{"compound": "Zr6SiB11", "space_group": "P-62m", "system": "spin-orbit: if heavy", "method": "DFT-r2SCAN", "resistivity at 300 K of a square wire 8 nm wide in r2SCAN, with any correction for spin-orbit coupling [μΩ cm]": 23.3}
{"compound": "ScTiN2", "space_group": "P4/mmm", "system": "spin-orbit: if heavy", "method": "DFT-r2SCAN", "resistivity at 300 K of a square wire 8 nm wide in r2SCAN, with any correction for spin-orbit coupling [μΩ cm]": 21.5}
{"compound": "Ti5Ge3", "space_group": "P6_3/mcm", "method": "DFT-r2SCAN", "resistivity at 300 K of a square wire 8 nm wide in r2SCAN, with any correction for spin-orbit coupling [μΩ cm]": 45.0, "Drude lifetime of the electrons at 300 K in r2SCAN, with any correction for spin-orbit coupling [fs]": 15.4, "phonon-limited resistivity at 77 K by Ziman's formula in r2SCAN, with any correction for spin-orbit coupling [μΩ cm]": 6.81, "plasma energy in r2SCAN, with any correction for spin-orbit coupling [eV]": 2.38, "rise of the phonon-limited resistivity with temperature at 300 K in r2SCAN, with any correction for spin-orbit coupling [% per K]": 0.381, "ratio of the highest to the lowest resistivity by direction in r2SCAN, with any correction for spin-orbit coupling": 2.09}
{"compound": "L10 PdZn", "space_group": "P4/mmm", "system": "spin-orbit: if heavy", "method": "DFT-r2SCAN", "resistivity at 300 K of a square wire 8 nm wide in r2SCAN, with any correction for spin-orbit coupling [μΩ cm]": 12.1}
{"compound": "Sc4ZnAl3", "space_group": "R-3m", "method": "DFT-r2SCAN", "resistivity at 300 K of a square wire 8 nm wide in r2SCAN, with any correction for spin-orbit coupling [μΩ cm]": 39.3, "Drude lifetime of the electrons at 300 K in r2SCAN, with any correction for spin-orbit coupling [fs]": 22.6, "phonon-limited resistivity at 77 K by Ziman's formula in r2SCAN, with any correction for spin-orbit coupling [μΩ cm]": 2.28, "plasma energy in r2SCAN, with any correction for spin-orbit coupling [eV]": 3.49, "rise of the phonon-limited resistivity with temperature at 300 K [% per K]": 0.379, "ratio of the highest to the lowest resistivity by direction in r2SCAN, with any correction for spin-orbit coupling": 1.06}